Li2Cu2ScTe4 (P-3m1) by optB86b-vdW → magnetic moment per atom 0.00 Bohr magnetons per atom
RhNi<sub>3</sub>KCs<sub>2</sub>Te<sub>6</sub> (R-3m, rhombohedral) by r2SCAN+rVV10 → magnetic moment per atom 0.00 Bohr magnetons per atom